First-principles data

| Compound | Symmetry | System | Functional | Remark | E_a of the formula-unit net-transport diffusivity (not tracer) at 300 °C, ∥ c [eV] | log10[D_f.u. (cm² s⁻¹)] for net mass transport, not tracer diffusion, at 100 °C, ∥ c | log10[D_f.u. (cm² s⁻¹)] for net mass transport, not tracer diffusion, at 300 °C, ∥ c | log10[D_f.u. (cm² s⁻¹)] for net mass transport, not tracer diffusion, at 400 °C, ∥ c | D_0 for net transport of whole formula units (not tracer), ∥ c [cm²/s] | ΔV* of the net-transport diffusivity of whole formula units (not tracer), along c [atomic volumes] |
|---|---|---|---|---|---|---|---|---|---|---|
| Pt2Al3 | P-3m1 | 0.2 at.% excess Pt | r²SCAN + transition-state theory with r²SCAN vibrations | this method missed its lab check on diffusion in compounds; a lower path may exist | 2.08 | -35.0 | -25.1 | -22.4 | 1e-07 | 2.41 |